Computed values

titanium tantalum nitride Ti5TaN6 [C2/m], (010) facet, 4.5 Å film by HSE => calculated bandgap energy 0.00 eV
Ti4SiN3 [P6_3/mmc] by LDA (remark: doubtful: it includes the strain energy of another functional's geometry) => formation energy per atom -2.01 eV atom⁻¹
V2MoFe intermetallic [P4/mmm], neutral vanadium-on-Fe antisite, 32-atom cell, from the pure elements by GGA-PBEsol => formation energy 0.05 eV
MgPd3Au12 intermetallic [P4/mmm], Zn-for-Pd substitution (site 2 of 2), 1 in 6 by r²SCAN => electronic DOS in a window of about ±0.4 eV centered on the Fermi energy 0.301 states/eV per atom
platinum silicide Pt2Si3 [P6_3/mmc], Rh-for-Si substitution (6-fold site), 1 in 18 by HSE => electronic DOS in a window of about ±0.4 eV centered on the Fermi energy 0.254 states/eV per atom
RuPt8 intermetallic [I4/mmm], Rh-for-Pt substitution (next to 10 Pt and 2 Ru), 1 in 24 by r²SCAN => electronic DOS in a window of about ±0.4 eV centered on the Fermi energy 1.471 states/eV per atom
GaAlS2Se [Cm] by HSE => average volume per atom 23.4 Å3/atom
CuTl2AsO4 [P2_1], Sb-for-As substitution, 1 in 4 by CAM-B3LYP => calculated largest gap near E_F 6.017 eV, calculated occupied-unoccupied gap 6.017 eV
Ra2TeH2 [I4/mmm], (101) facet, 8.5 Å film by GGA-PBEsol => surface energy γ 0.47 J m⁻²
Ga7P4As2Sb [R3m], Mg-for-Ga substitution (site 3 of 7), 1 in 21 by GGA-PBEsol (remark: doubtful: it relaxed to a cell whose proportions differ from the given one's by over 8%) => substitution energy E_sub 0.01 eV
Y4ScAu5 intermetallic [P4/mmm], (110) facet, 7.4 Å film by r²SCAN => mean nearest-neighbour distance 2.954 Å, distance between the top and bottom atomic planes of the slab 5.082 Å, minimum atomic pair distance r_min 2.774 Å
TiTaRu2 intermetallic [Cmmm], Mn-for-Ru substitution (site 1 of 2), 1 in 12 by SevenNet-0 (machine-learned potential) => substitution energy E_sub 0.53 eV
AgAu3Al2 intermetallic [Amm2] by r²SCAN => formation energy per atom -0.26 eV atom⁻¹
AlInCu2S3Se [P1], Mn-for-Cu substitution (site 1 of 2), 1 in 8 by r²SCAN => substitution energy E_sub 0.25 eV
CrRh3 intermetallic [Pm-3m], Ga-for-Rh substitution, 1 in 24 by GGA-PBEsol => unit-cell edge length a 3.743 Å, avg. dopant–NN distance (12 neighbors) 2.669 Å, per-atom volume change ΔV/V_0 0.313 %
BaCoS2O8 [C2/m], neutral He interstitial, 36-atom cell, from the pure elements by r²SCAN => formation energy 0.16 eV
magnesium aluminum oxide MgAl2O4 [I4_1/amd] by HSE => unit-cell edge length a 5.713 Å, unit cell dimension c 8.077 Å
Pb3GeSi14C2 [Pm] by GGA-PBEsol => formation energy per atom 0.37 eV atom⁻¹
TiMnPd14 intermetallic [P4/mmm], neutral interstitial H atom, 32-atom cell, from the pure elements by MACE-MPA-0 (machine-learned potential) => formation energy -0.17 eV
WRh5 intermetallic [P-62m] by rMS-RPBEl => electronic DOS in a window of about ±0.4 eV centered on the Fermi energy 1.009 states/eV per atom
Sr2Pd2Bi3 intermetallic, (100)-oriented slab, about 11 Å thick (on the ordered crystal's own axes) by HSE => electronic DOS in a window of about ±0.2 eV centered on the Fermi energy 0.224 states/eV per atom
Cs3TeO4F [P-43m] by GGA-PBEsol => average volume per atom 25.6 Å3/atom
BaCaZn [P4/nmm], (100) surface, 9.6 Å film by LDA => work function 1.61 eV
Pd2AuBi intermetallic [Fm-3m], (110) facet, 7.0 Å film by HISS => work function 4.69 eV
PH4I [P4/nmm], Si substituting for P, 1 in 8 by v2-sregTM => total spin moment per cell 0.974 μB, largest atomic spin magnetic moment 0.074 μB
GaBNP [Pmc2_1], Si-for-B substitution, 1 in 8 by PET-OMat-S (machine-learned potential) => substitution energy E_sub 0.21 eV
potassium yttrium chloride K3YCl6 [R-3], O-for-Cl substitution, 1 in 24 by HSE => unit-cell edge length a 7.798 Å, unit cell dimension c 18.79 Å, d_avg (doped site to nearest atom) 2.200 Å, per-atom volume change ΔV/V_0 -1.190 %
strontium lanthanum nickel oxide SrLaNiO4 [I4mm], (100) facet, 3.8 Å film by HSE => electron affinity χ 3.78 eV
Sn2Ca6NF [I4/mmm], As-for-Sn substitution, 1 in 6 by HSE (remark: doubtful) => total spin moment per cell 0.000 μB, largest atomic spin magnetic moment 0.000 μB
Al2InAsSb2 [Imm2], (010) facet, 19.4 Å film by HISS => electron affinity χ 4.08 eV
lithium ytterbium sulfide LiYbS2 [R-3m], Cl-for-S substitution, 1 in 14 by mBEEF (remark: doubtful: it includes the strain energy of another functional's geometry) => substitution energy E_sub 0.92 eV
ScSi [Pnma], (001) surface, 5.3 Å film by r²SCAN => calculated bandgap energy 0.00 eV; vs lab value: bulk ScSi (Cmcm): band gap = 0 eV (metallic, no gap)